{"formula": "a-InZnO (In:Zn = 1:1)", "case": "In atom (with a share of the trapped electrons; neighbours O at 2.10, 2.16, 2.24 and 2.61 Å; H at 2.42 Å; nearest metal Zn at 2.63 Å; 1.6 Å from the defect) at an O vacancy with one H 2.0 Å away (charge -1; as H on metal; the missing O was bonded to 1 In and 3 Zn; the metals nearest to the vacant site are In at 1.6 Å, Zn at 1.9 Å, Zn at 2.1 Å, Zn at 2.6 Å and Zn at 3.3 Å)", "xc": "HSE06 ΔSCF on r2SCAN geometries", "remark": "not checked against measurements; a learned potential made the glass; it may ionize in a larger cell; metals trap two of the electrons, and in HSE06 such forms are almost never as stable as charge +1; without the cell's charged background, about 0.2 eV higher per unit of positive charge", "In 3d binding energy relative to the average for indium in the defect-free film [eV]": -0.67}
{"formula": "amorphous oxide with a metal composition of In:Ga:Zn = 3:2:1", "case": "In atom (neighbours O at 2.08, 2.10, 2.12 and 2.15 Å; H at 1.98 Å; nearest metal Zn at 2.82 Å; 1.98 Å from the defect) at an O vacancy holding one H (charge +1; as H on metal; the missing O was bonded to 2 In, 1 Ga and 1 Zn; nearest metals In at 2.0 Å, In at 2.1 Å, Ga at 2.7 Å, Zn at 2.9 Å and Zn at 3.0 Å)", "xc": "HSE06 ΔSCF on r2SCAN geometries", "remark": "not checked against measurements; a learned potential made the glass; without the cell's charged background, about 0.2 eV higher per unit of positive charge", "In 3d binding energy relative to the average for indium in the defect-free film [eV]": -0.25}
{"formula": "amorphous oxide with a metal composition of In:Ga:Zn = 3:1:1", "case": "metal with a share of the trapped electrons at an O vacancy (charge 0)", "xc": "LAK ΔSCF on r2SCAN geometries", "remark": "not checked against measurements; a learned potential made the glass; some sites may ionize in a larger cell; some sites aren't minima in HSE06; some sites include a lasting rearrangement of the glass", "ΔE_B(In 3d) relative to the In average in the defect-free film (mean of the 8 sites coordinated to 5 O) [eV]": -0.36}
{"formula": "amorphous oxide with a metal composition of In:Ga:Zn = 2:1:1", "case": "In atom (neighbours O at 2.09, 2.12, 2.17 and 2.25 Å; H at 1.79 Å; nearest metal Ga at 2.90 Å; 1.79 Å from the defect) at an O vacancy holding one H (charge -1; as H on metal; the missing O was bonded to 1 In, 2 Ga and 1 Zn; nearest metals Ga at 1.6 Å, Ga at 1.6 Å, Zn at 2.1 Å, In at 2.1 Å and In at 3.7 Å)", "xc": "r2SCAN ΔSCF", "remark": "not checked against measurements; a learned potential made the glass; it may ionize in a larger cell; metals trap two of the electrons, and in HSE06 such forms are almost never as stable as charge +1; without the cell's charged background, about 0.2 eV higher per unit of positive charge", "In 3d binding energy relative to the average for indium in the defect-free film [eV]": -0.09}
{"formula": "amorphous oxide with a metal composition of In:Ga:Zn = 5:1:3", "case": "In atom (neighbours O at 2.06, 2.09, 2.15 and 2.19 Å; H at 1.84 Å; nearest metal Zn at 3.15 Å; 1.84 Å from the defect) at an O vacancy holding two H (charge 0; as two H on metals; the missing O was bonded to 2 In and 2 Zn; nearest metals In at 2.1 Å, Zn at 2.3 Å, In at 2.4 Å, Zn at 2.6 Å and Zn at 3.7 Å)", "xc": "HSE06 ΔSCF on r2SCAN geometries", "remark": "not checked against measurements; a learned potential made the glass", "In 3d binding energy relative to the average for indium in the defect-free film [eV]": -0.10}
{"formula": "amorphous oxide with a metal composition of In:Ga:Zn = 2:3:1", "case": "In atom (with a share of the trapped electrons; neighbours O at 2.14, 2.17 and 2.30 Å; nearest metal Zn at 2.74 Å; 1.99 Å from the defect) at an O vacancy with one H 3.0 Å away (charge -1; as H on metal; the missing O was bonded to 2 Ga and 1 Zn; the metals nearest to the vacant site are Zn at 1.8 Å, In at 2.0 Å, In at 2.5 Å, Ga at 3.3 Å and Ga at 3.5 Å)", "xc": "HSE06 ΔSCF on r2SCAN geometries", "remark": "not checked against measurements; a learned potential made the glass; metals trap two of the electrons, and in HSE06 such forms are almost never as stable as charge +1; includes a lasting rearrangement of the glass; without the cell's charged background, about 0.2 eV higher per unit of positive charge", "In 3d binding energy relative to the average for indium in the defect-free film [eV]": -0.42}
{"formula": "amorphous In-Ga oxide (In:Ga = 3:1)", "case": "In atom (with a share of the trapped electrons; neighbours O at 2.11, 2.13, 2.16 and 2.40 Å; nearest metal In at 2.86 Å; 1.75 Å from the defect) at an O vacancy with one H 3.2 Å away (charge -1; as H on metal; the missing O was bonded to 4 In; the metals nearest to the vacant site are In at 1.8 Å, In at 1.8 Å, In at 2.4 Å, In at 3.8 Å and In at 3.8 Å)", "xc": "LAK ΔSCF on r2SCAN geometries", "remark": "not checked against measurements; a learned potential made the glass; metals trap two of the electrons, and in HSE06 such forms are almost never as stable as charge +1; without the cell's charged background, about 0.2 eV higher per unit of positive charge", "In 3d binding energy relative to the average for indium in the defect-free film [eV]": -0.76}
{"formula": "amorphous In-Ga oxide (In:Ga = 1:2)", "case": "In atom (neighbours O at 2.07, 2.08, 2.09, 2.10 and 2.59 Å; nearest metal Ga at 3.14 Å; 2.73 Å from the defect) at interstitial H (charge +1; as a hydroxyl; nearest metals Ga at 2.3 Å, Ga at 2.7 Å, In at 2.7 Å, Ga at 2.8 Å and Ga at 2.9 Å)", "xc": "HSE06 ΔSCF on r2SCAN geometries", "remark": "not checked against measurements; a learned potential made the glass; includes a lasting rearrangement of the glass; without the cell's charged background, about 0.2 eV higher per unit of positive charge", "In 3d binding energy relative to the average for indium in the defect-free film [eV]": 0.27}
{"formula": "a-InGaO (In:Ga = 1:1)", "case": "In atom (neighbours O at 2.01, 2.12, 2.13, 2.23 and 2.27 Å; nearest metal Ga at 3.37 Å; 2.29 Å from the defect) at an O vacancy (charge +2; the missing O was bonded to 3 In and 1 Ga; nearest metals In at 2.1 Å, Ga at 2.2 Å, In at 2.3 Å, In at 2.6 Å and Ga at 3.4 Å)", "xc": "r2SCAN ΔSCF", "remark": "not checked against measurements; a learned potential made the glass; without the cell's charged background, about 0.2 eV higher per unit of positive charge", "In 3d binding energy relative to the average for indium in the defect-free film [eV]": 0.31}
{"formula": "amorphous InGaZnO₄ capped with amorphous SiO₂ (model no. 2)", "case": "In atom (bonded to 1 H at 1.91 Å and 5 O at 2.08 to 2.37 Å; bonded to the added H; 2.6 Å into the amorphous InGaZnO4 from the interface) at an O vacancy with added H (charge +1; 1.0 Å into the amorphous InGaZnO4 from the interface) in a stack", "xc": "HSE06 ΔSCF", "remark": "atoms' shifts narrowly missed their lab check; one small model of the interface; includes a wider rearrangement of the stack", "In 3d core-level shift with respect to the mean binding energy in the interior of a-InGaZnO₄ without the defect [eV]": 0.46}
{"formula": "amorphous oxide with a metal composition of In:Ga:Zn = 3:1:2", "case": "In atom (with a share of the trapped electrons; neighbours O at 2.08, 2.12, 2.19, 2.20 and 2.34 Å; nearest metal Ga at 3.07 Å; 2.19 Å from the defect) at an O vacancy with one H 4.4 Å away (charge -1; as H on metal; the missing O was bonded to 3 In; the metals nearest to the vacant site are In at 1.5 Å, In at 2.2 Å, Ga at 2.5 Å, In at 2.7 Å and In at 3.5 Å)", "xc": "HSE06 ΔSCF on r2SCAN geometries", "remark": "not checked against measurements; a learned potential made the glass; it may ionize in a larger cell; metals trap two of the electrons, and in HSE06 such forms are almost never as stable as charge +1; includes a lasting rearrangement of the glass; without the cell's charged background, about 0.2 eV higher per unit of positive charge", "In 3d binding energy relative to the average for indium in the defect-free film [eV]": -0.23}
{"formula": "a-InZnO (In:Zn = 2:1)", "case": "In atom (neighbours O at 2.05, 2.07, 2.09, 2.18 and 2.24 Å; nearest metal Zn at 2.90 Å; 2.28 Å from the defect) at an O vacancy (charge +2; the missing O was bonded to 4 In; nearest metals In at 2.1 Å, In at 2.3 Å, In at 2.5 Å, In at 2.6 Å and In at 3.3 Å)", "xc": "r2SCAN ΔSCF", "remark": "not checked against measurements; a learned potential made the glass; without the cell's charged background, about 0.2 eV higher per unit of positive charge", "In 3d binding energy relative to the average for indium in the defect-free film [eV]": -0.07}
{"formula": "amorphous HfO2 on amorphous InGa3Zn2O8", "case": "In atom (bonded to 6 O at 2.04 to 2.38 Å; 1.5 Å from the defect's centre; 2.3 Å into the amorphous InGa3Zn2O8 from the interface) at a Ga vacancy with added 2 H (charge +2; spin moment 1 μB; 2.3 Å into the amorphous InGa3Zn2O8 from the interface) in a stack", "xc": "HSE06 ΔSCF", "remark": "atoms' shifts narrowly missed their lab check; one small model of the interface; the mean of any spin-split line; includes a wider rearrangement of the stack; an unsure alignment; atoms move off their sites; the passivant doesn't stay bonded at the defect", "In 3d core-level shift with respect to the mean binding energy in the interior of a-InGa₃Zn₂O₈ without the defect [eV]": 0.24}
{"formula": "amorphous phase of InGaZnO₄ (3 K/ps quench)", "case": "In atom (neighbours O at 2.01, 2.02, 2.12, 2.33 and 2.43 Å; nearest metal In at 3.14 Å; 3.89 Å from the defect) at interstitial H (charge +1; as a hydroxyl; nearest metals Ga at 2.3 Å, Ga at 2.6 Å, In at 2.8 Å, Zn at 2.9 Å and In at 3.0 Å)", "xc": "r2SCAN ΔSCF", "remark": "not checked against measurements; a learned potential made the glass; includes a lasting rearrangement of the glass; without the cell's charged background, about 0.2 eV higher per unit of positive charge", "In 3d binding energy relative to the average for indium in the defect-free film [eV]": -0.05}
{"formula": "amorphous In-Ga-Zn oxide (In:Ga:Zn = 4:1:1)", "case": "In atom (neighbours O at 2.06, 2.18, 2.20, 2.20 and 2.55 Å; H at 1.87 Å; nearest metal In at 3.14 Å; 1.87 Å from the defect) at an O vacancy holding two H (charge 0; as two H on metals; the missing O was bonded to 4 In; nearest metals In at 2.1 Å, In at 2.2 Å, In at 2.3 Å, In at 2.4 Å and Ga at 3.2 Å)", "xc": "HSE06 ΔSCF on r2SCAN geometries", "remark": "not checked against measurements; a learned potential made the glass", "In 3d binding energy relative to the average for indium in the defect-free film [eV]": 0.19}
{"formula": "amorphous HfO2 on amorphous InGaZnO4", "case": "In atom (bonded to 3 O at 2.30 to 2.34 Å; 2.8 Å from the defect's centre; 0.1 Å into the amorphous InGaZnO4 from the interface) at an O vacancy (charge 0; 1.9 Å into the amorphous HfO2 from the interface) in a stack", "xc": "HSE06 ΔSCF", "remark": "atoms' shifts narrowly missed their lab check; one small model of the interface; includes a wider rearrangement of the stack; atoms move off their sites; the carrier is trapped on other atoms nearby", "ΔE_B(In 3d) relative to the same atom in the defect-free system [eV]": -1.15}
{"formula": "amorphous In-Zn oxide (In:Zn = 1:2)", "case": "metal with a share of the trapped electrons at an O vacancy holding one H (charge -1; with two electrons trapped on metals)", "xc": "LAK ΔSCF on r2SCAN geometries", "remark": "not checked against measurements; a learned potential made the glass; without the cell's charged background, about 0.2 eV higher per unit of positive charge; most sites may ionize in a larger cell; some sites include a lasting rearrangement of the glass; most sites are probably less stable than at charge +1", "avg. ΔBE(In 3d) (21 In sites, vs. mean In BE of the defect-free film) [eV]": -0.48, "lowest In 3d chemical shift from the mean indium binding energy in the defect-free film (21 sites where the atom is indium) [eV]": -0.82, "In 3d core-level binding energy shift relative to the In average in the defect-free film (maximum over 21 sites where the atom is In) [eV]": 0.01, "ΔE_B(In 3d) relative to the In average in the defect-free film (mean of the 6 sites coordinated to 3 O) [eV]": -0.46, "ΔE_B(In 3d) relative to the In average in the defect-free film (mean of the 10 sites coordinated to 4 O) [eV]": -0.53, "avg. ΔBE(Zn 2p) (19 Zn sites, vs. mean Zn BE of the defect-free film) [eV]": -0.05}
{"formula": "In₂O₃ (amorphous)", "case": "In atom (neighbours O at 2.09, 2.19, 2.21, 2.22 and 2.29 Å; H at 1.87 Å; nearest metal In at 3.02 Å; 1.87 Å from the defect) at an O vacancy with one H 2.6 Å away (charge -1; as H on metal; the missing O was bonded to 4 In; the metals nearest to the vacant site are In at 1.8 Å, In at 2.1 Å, In at 2.3 Å, In at 3.0 Å and In at 3.9 Å)", "xc": "LAK ΔSCF on r2SCAN geometries", "remark": "not checked against measurements; a learned potential made the glass; it may ionize in a larger cell; metals trap two of the electrons, and in HSE06 such forms are almost never as stable as charge +1; without the cell's charged background, about 0.2 eV higher per unit of positive charge", "In 3d binding energy relative to the average for indium in the defect-free film [eV]": -0.27}
{"formula": "amorphous In-Ga-Zn oxide (In:Ga:Zn = 5:1:6)", "case": "In atom (with a share of the trapped electrons; neighbours O at 2.08, 2.17, 2.23 and 2.39 Å; nearest metal In at 2.96 Å; 3.98 Å from the defect) at an O vacancy holding one H (charge -1; as H on metal; the missing O was bonded to 4 Zn; nearest metals Zn at 1.8 Å, Zn at 1.9 Å, Zn at 2.1 Å, Zn at 2.1 Å and Ga at 3.5 Å)", "xc": "r2SCAN ΔSCF", "remark": "not checked against measurements; a learned potential made the glass; it may ionize in a larger cell; metals trap two of the electrons, and in HSE06 such forms are almost never as stable as charge +1; without the cell's charged background, about 0.2 eV higher per unit of positive charge", "In 3d binding energy relative to the average for indium in the defect-free film [eV]": -0.96}
{"formula": "a-HfO₂/a-In₃GaZn₂O₈ stack", "case": "In atom (bonded to 3 O at 2.15 to 2.45 Å; 1.6 Å from the defect's centre; 0.5 Å into the amorphous In3GaZn2O8 from the interface) at an O vacancy (charge 0; 0.7 Å into the amorphous In3GaZn2O8 from the interface) in a stack", "xc": "r2SCAN ΔSCF on HSE06 geometries", "remark": "atoms' shifts narrowly missed their lab check; one small model of the interface", "ΔE_B(In 3d) relative to the same atom in the defect-free system [eV]": -0.56}
{"formula": "amorphous oxide with a metal composition of In:Ga:Zn = 2:1:3", "case": "In atom (with a share of the trapped electrons; neighbours O at 2.12, 2.18 and 2.23 Å; nearest metal In at 3.05 Å; 3.04 Å from the defect) at an O vacancy holding one H (charge -1; as H on metal; the missing O was bonded to 2 In and 2 Zn; nearest metals Zn at 1.8 Å, Zn at 1.9 Å, In at 2.4 Å, In at 3.1 Å and Zn at 3.5 Å)", "xc": "r2SCAN ΔSCF", "remark": "not checked against measurements; a learned potential made the glass; the structure isn't a minimum in HSE06; it may ionize in a larger cell; metals trap two of the electrons, and in HSE06 such forms are almost never as stable as charge +1; without the cell's charged background, about 0.2 eV higher per unit of positive charge", "In 3d binding energy relative to the average for indium in the defect-free film [eV]": -0.42}
{"formula": "a-HfO₂/a-InGaZn₄O₇ stack", "case": "In atom (bonded to 1 H at 1.80 Å and 4 O at 2.11 to 2.17 Å; bonded to the added H; 1.8 Å into the amorphous InGaZn4O7 from the interface) at an O vacancy with added 2 H (charge +2; 1.4 Å into the amorphous InGaZn4O7 from the interface) in a stack", "xc": "HSE06 ΔSCF", "remark": "atoms' shifts narrowly missed their lab check; one small model of the interface; includes a wider rearrangement of the stack; atoms move off their sites", "ΔE_B(In 3d) relative to the same atom in the defect-free system [eV]": 0.03}
{"formula": "amorphous oxide with a metal composition of In:Ga:Zn = 1:4:1", "case": "In atom (with a share of the trapped electrons; neighbours O at 2.25, 2.30, 2.35 and 2.44 Å; nearest metal Zn at 3.21 Å; 2.29 Å from the defect) at an O vacancy (charge 0; the missing O was bonded to 1 In, 1 Ga and 1 Zn; nearest metals In at 2.3 Å, Zn at 2.3 Å, Ga at 2.6 Å, Ga at 2.6 Å and Zn at 3.2 Å)", "xc": "HSE06 ΔSCF on r2SCAN geometries", "remark": "not checked against measurements; a learned potential made the glass; it may ionize in a larger cell; includes a lasting rearrangement of the glass", "In 3d binding energy relative to the average for indium in the defect-free film [eV]": -1.38}